Simulation summary

Formula & Symmetry & Case & Functional & Remark & ΔE$_{sub}$ [eV] \\
\hline
Ti5Ge3 & P-31m & Ga substituting for Ge, 1 in 18 & r2SCAN & - & 0.61 \\
CaScPt2Ga2 & P-3m1 & Mg substituting for Sc, 1 in 6 & r2SCAN+SOC & doubtful: it includes the strain energy of another functional's geometry & 1.22 \\
fischesserite AuAg$_{3}$Se$_{2}$ & - & Bi replacing Se, 1/8 substitution & PET-OMAD-S (machine-learned potential) & - & 0.90 \\
AlCu$_{2}$PtSc$_{4}$ & R$\bar{3}$m & Ni replacing Cu, 1/8 substitution & r2SCAN & - & -0.28 \\
1T-VSe$_{2}$ & P$\bar{3}$m1 & Sc replacing vanadium, 1/9 substitution & r2SCAN & doubtful: it includes the strain energy of another functional's geometry & -1.64 \\
ZnAs2 & P21/c & Sb substituting for Zn (site 2 of 2), 1 in 8 & r2SCAN & doubtful & 2.17 \\
keatite (SiO$_{2}$) & P4$_{3}$2$_{1}$2 & Cr replacing Si (site 1 of 2), 1/12 substitution & PBEsol & - & 4.03 \\
CuBS2 & I-42d & Pt substituting for B, 1 in 8 & r2SCAN & - & 1.87 \\